Formula & Case & Method & Remark & Result \\
\hline
twin boundary on (10$\bar{1}$5) in WC-type MoP & - & RPBE & not checked against measurements; a lower structure may exist & work of separation, W$_{sep}$ 2.84 J/m2 \\
(10$\bar{1}$1)[1$\bar{2}$10] symmetric tilt grain boundary in hcp Os & - & GGA-PBEsol & not checked against measurements & work of separation, W$_{sep}$ 7.01 J/m2 \\
the (307)[010] symmetric tilt grain boundary in C11b MoSi2 & - & r²SCAN & not checked against measurements; the cut leaves faces that lie above the crystal's plain ones & work of separation, W$_{sep}$ 3.68 J/m2 \\
Σ75 (7-51)[11-2] symmetric tilt grain boundary in rock-salt ZrN & - & r²SCAN & not checked against measurements & work of separation, W$_{sep}$ 3.02 J/m2 \\
junction of two fcc Ir(111) electrodes with 3.5 C atoms per nm² between them & written bottom/top, close-packed rows ∥, the two leads aligned with each other & RPBE & the same calculation in r2SCAN missed its lab check; an idealized interface & W$_{sep}$ at the weakest cut 3.60 J/m2 \\
Σ7 (111) twist grain boundary in rock-salt TiN & - & r²SCAN & not checked against measurements & work of separation, W$_{sep}$ 4.43 J/m2 \\
(11$\bar{2}$1)[1$\bar{1}$00] symmetric tilt grain boundary in hcp Re & - & RPBE & not checked against measurements & work of separation, W$_{sep}$ 6.21 J/m2 \\
the CsCl-type NiAl(110) / 6.9 S atoms per nm² / CsCl-type NiAl(110) junction & listed from the bottom up, close-packed rows parallel & GGA-PBEsol & the same calculation in r2SCAN missed its lab check; an idealized interface & W$_{sep}$ at the weakest cut 1.38 J/m2 \\
junction of two fcc Cu(111) electrodes with 3 C atoms per nm² between them & written bottom/top, close-packed rows ∥, the two leads aligned with each other & r²SCAN & this method missed its lab check; an idealized interface & W$_{sep}$ at the weakest cut 2.79 J/m2 \\
twin boundary on (31$\bar{4}$4) in WC-type TaN & - & RPBE & not checked against measurements; a lower structure may exist; the cut leaves faces that lie above the crystal's plain ones & work of separation, W$_{sep}$ 3.16 J/m2 \\
Σ9 (111)/(-1-15)[1-10] asymmetric tilt grain boundary in bcc Nb & - & RPBE & not checked against measurements; may depend on the cell's size & work of separation, W$_{sep}$ 3.20 J/m2 \\
the Σ11 (113)[1-10] symmetric tilt grain boundary in CsCl-type RuAl & - & RPBE & not checked against measurements & work of separation, W$_{sep}$ 3.28 J/m2 \\
the Σ33 (714)[11-2] symmetric tilt grain boundary in bcc Ta & - & GGA-PBEsol & not checked against measurements; may depend on the cell's size & work of separation, W$_{sep}$ 4.25 J/m2 \\
the Σ9 (111)/(-1-15)[1-10] asymmetric tilt grain boundary in fcc Au & - & RPBE & not checked against measurements; the work of separation may be too high; may depend on the cell's size & work of separation, W$_{sep}$ 0.96 J/m2 \\
twin boundary along (321) in the β phase of tin & - & GGA-PBEsol & not checked against measurements; the work of separation may be too high; the cut leaves faces that lie above the crystal's plain ones; the boundary is a wide layer & work of separation, W$_{sep}$ 1.02 J/m2 \\
bcc Mo(110)/S (7.1 atoms/nm²)/bcc Mo(110) interface & stack given from the bottom upwards, close-packed rows aligned & GGA-PBEsol & the same calculation in r2SCAN missed its lab check; an idealized interface; the parted faces rebuild & W$_{sep}$ at the weakest cut 3.36 J/m2 \\
the (312) twin boundary in C11b WSi2 & - & r²SCAN & not checked against measurements & work of separation, W$_{sep}$ 2.84 J/m2 \\
the Σ9 (114)[1-10] symmetric tilt grain boundary in L12 Al3Sc & - & RPBE & not checked against measurements & work of separation, W$_{sep}$ 1.90 J/m2 \\
Σ17 [001] symmetric tilt grain boundary on the (410) plane of diamond-type C & - & r²SCAN & not checked against measurements & work of separation, W$_{sep}$ 7.34 J/m2 \\
Σ27 (115)[1-10] symmetric tilt grain boundary in rock-salt HfN & - & GGA-PBEsol & not checked against measurements & work of separation, W$_{sep}$ 2.28 J/m2 \\
the (10-15) twin boundary in WC-type WC & - & r²SCAN & not checked against measurements; a lower structure may exist & work of separation, W$_{sep}$ 6.32 J/m2 \\
MnP-type NiSi(010)/12.3 F atoms per nm²/MnP-type NiSi(010) junction & stack given from the bottom upwards, close-packed rows aligned & GGA-PBEsol & the same calculation in r2SCAN missed its lab check; an idealized interface; a small or negative work is unsure & W$_{sep}$ at the weakest cut 0.14 J/m2 \\
Σ33 (441)[1-10] symmetric tilt grain boundary in rock-salt MgO & - & GGA-PBEsol & not checked against measurements & work of separation, W$_{sep}$ 1.91 J/m2 \\
the bcc Mo(110) / 7.2 Cl atoms per nm² / hcp Ru(0001) junction & listed from the bottom up, matched at 14:15 surface cells, strained by up to 1.4%, each crystal's close-packed rows turned from the last one's by 11° & RPBE & the same calculation in r2SCAN missed its lab check; an idealized interface; a lower structure may exist & W$_{sep}$ at the weakest cut 1.40 J/m2 \\